Calculations on a W-on-Mo substitution in C15 ZrMo2 (No. 227) (6.25% W substitution) with DFT-r2SCAN yield a unit-cell parameter a of 7.599 Å, an average nearest-neighbor distance at the 6-coordinate dopant site of 2.693 Å and a change in average atomic volume of -0.061 %.
With DFT-PBEsol, we obtain for Zn substituting for In in Au3InBi2 (C2/m) (1 in 6) a unit-cell parameter a of 7.610 Å, a b-axis lattice constant of 13.61 Å, a c-axis length of 5.515 Å, an average nearest-neighbor distance at the 6-coordinate dopant site of 2.698 Å and a change in average atomic volume of -0.974 %.
With DFT-PBEsol, we obtain for a S-on-O substitution (site 2 of 3) in PbTiO3 (No. 15) (on 1 of 24 sublattice sites) a unit-cell parameter a of 11.23 Å, a b-axis lattice constant of 10.39 Å, a c-axis length of 6.058 Å, an average distance from the dopant atom to the nearest neighboring atom of 2.268 Å and a change in average atomic volume of 0.184 %.
Calculations on CsK2CoO2 (I4/mmm) with DFT-r2SCAN yield a unit-cell parameter a of 5.268 Å and a c-axis length of 9.721 Å.
Calculations on a S-on-O substitution (next to 2 Sc and 1 W) in Sc2WBiO8 (No. 65) (on 1 of 16 sublattice sites) with DFT-r2SCAN yield a unit-cell parameter a of 7.057 Å, a b-axis lattice constant of 6.802 Å, a c-axis length of 6.611 Å, an average nearest-neighbor distance at the 3-coordinate dopant site of 2.486 Å and a change in average atomic volume of 5.603 %.
With DFT-r2SCAN, we obtain for La3Pd2CuAl3 (No. 189) a unit-cell parameter a of 7.362 Å, a c-axis length of 4.187 Å, a calculated density of 6.541 g/cm3, an average nearest-neighbor distance of 2.850 Å and a minimum nearest-neighbour distance of 2.650 Å.
With r2SCAN+rVV10, we obtain for ordered W0.75Mo0.25S0.25Se1.75 (No. 6) a unit-cell parameter a of 5.690 Å, a b-axis lattice constant of 3.286 Å and a c-axis length of 13.07 Å.
With DFT-r2SCAN, we obtain for ZrAgAl (No. 187) a unit-cell parameter a of 4.502 Å, a c-axis length of 3.186 Å, a calculated density of 6.713 g/cm3, an average nearest-neighbor distance of 2.749 Å and a minimum nearest-neighbour distance of 2.599 Å.
Calculations on a Bi-on-Te substitution (3-fold site) in In2Te3 (No. 8) (on 1 of 21 sublattice sites) with DFT-PBEsol yield a unit-cell parameter a of 7.521 Å, a b-axis lattice constant of 13.10 Å, a c-axis length of 4.330 Å, an average nearest-neighbor distance at the 3-coordinate dopant site of 2.897 Å and a change in average atomic volume of -0.312 %.
With DFT-r2SCAN, we obtain for Co2RuNiCu3 (Fmm2) a unit-cell parameter a of 3.612 Å, a b-axis lattice constant of 3.614 Å, a c-axis length of 24.83 Å, a calculated density of 9.596 g/cm3, an average nearest-neighbor distance of 2.492 Å and an average distance between Ni and its 12 nearest neighbours of 2.496 Å.
With DFT-r2SCAN, we obtain for Si substituting for P (site 1 of 5) in In3Ga5P8 (Amm2) (1 in 16) a unit-cell parameter a of 3.940 Å, a b-axis lattice constant of 15.92 Å, a c-axis length of 11.38 Å, an average nearest-neighbor distance at the 4-coordinate dopant site of 2.475 Å and a change in average atomic volume of 0.421 %.
With DFT-PBEsol, we obtain for Gd3CoAlS7 (P63) a unit-cell parameter a of 9.454 Å and a c-axis length of 6.076 Å.